Simulation summary

A-La2O3, Si atom occupying a La lattice site complexed with the O vacancy (SiLa–VO), charge +1, on the O site with 4 La at 2.37 to 2.45 Å, atom: Si with 3 O at 1.71 to 1.74 Å, part of the defect
functional: r2SCAN
Bader charge of Si (ground state): 1.77 e

(2×2) adatom and rest-atom reconstruction of bare Si(111), surface Si atom (bonded to 3 Si, and to Mo of the adsorbate; 1.2 Å below the adsorbate-free surface's top heavy atom) beside reacted MoO2Cl2 (split into ClMoO2 (on Si) and Cl (on Si)), 0.65 nm⁻² coverage
functional: r2SCAN on r2SCAN+rVV10 geometries
remark: the real surface's full reconstruction is left out; other products may be lower; less sure, as electrons probably drifted into a level that the hole pulls down
Bader charge of Si (with the core hole, counting its charge): -1.16 e

clean NiSi(010) surface (indexed in Pnma with b as the shortest axis), surface Si atom (bonded to 4 Ni and Si, and to N of the adsorbate; level with the adsorbate-free surface's top heavy atom; one of 3 alike) beside intact adsorbed W(NtBu)2(NMe2)2, 0.44 nm⁻² coverage
functional: r2SCAN on r2SCAN+rVV10 geometries
remark: the thin slab distorts; the surface is metastable, as it has a lower form; partly dissociated, with a bond stretched by over 18%
Bader charge of Si (ground state): 0.86 e
Bader charge of Si (with the core hole, counting its charge): 0.11 e
range of the initial-state Si 2p3/2 shifts over the like atoms (highest less lowest): 0.10 eV

beta-Si3N4, Ta atom occupying a Si lattice site (TaSi), q = -1
functional: r2SCAN
remark: the ground state's spin is unsure
Bader charge of Si (mean over 2 atoms 3.1 Å from the defect's centre): 3.09 e
Bader charge of N (one atom 3.2 Å from the defect's centre): -2.35 e
Bader charge of Si (mean over 3 atoms 3.3 Å from the defect's centre): 3.08 e
Bader charge of N (one atom 3.4 Å from the defect's centre): -2.32 e
Bader charge of N (mean over 2 atoms 4.3 Å from the defect's centre): -2.30 e